Within HSE06, hexagonal LaSbSiO$_{6}$ in P6$_{3}$22 is found to have a computed band gap of 5.83 eV. triclinic AlGaH$_{4}$S$_{2}$BrCl$_{5}$ in P1 was studied in HSE06, where its computed band gap equals 5.41 eV. chalcopyrite cadmium silicon arsenide in I$\bar{4}$2d was studied in HSE06, where its computed band gap equals 1.51 eV. In the lab, it shows a band gap of 1.55 eV (chalcopyrite, at Γ). Within HSE06, orthorhombic CaTl$_{2}$SiO$_{4}$ in C222$_{1}$ is found to have a computed band gap of 3.59 eV. trigonal InTeBr in P3m1 was studied in HSE06, where its computed band gap equals 2.32 eV. tetragonal sodium gallium selenide (NaGaSe$_{2}$) in I$\bar{4}$2d was studied in r²SCANh, where its computed band gap equals 2.97 eV. tetragonal WAl$_{5}$GaBa$_{4}$O$_{16}$ in I$\bar{4}$m2 was studied in HSE06, where its computed band gap equals 5.54 eV. orthorhombic indium monoselenide in Pnma was studied in DD-RSH-CAM with spin-orbit coupling, where its computed band gap equals 2.14 eV. Experimentally, InSe (phase not stated) has a band gap of 1.25 eV. Within r²SCANh, triclinic ordered Mg$_{1.5}$Cd$_{0.5}$Zn$_{2}$Si$_{3}$As$_{6}$S in P1 is found to have a computed band gap of 2.39 eV. Within HSE06, orthorhombic lutetium scandium aluminum oxide (LuScAl$_{2}$O$_{6}$) in Ibca is found to have a computed band gap of 6.02 eV. Within r2SCAN, Mo2Re2CN in P-6m2 is found to have a computed band gap of 0.00 eV. tetragonal magnesium thallium arsenide (MgTlAs) in P4/nmm was studied in HSE06, where its computed band gap equals 0.29 eV.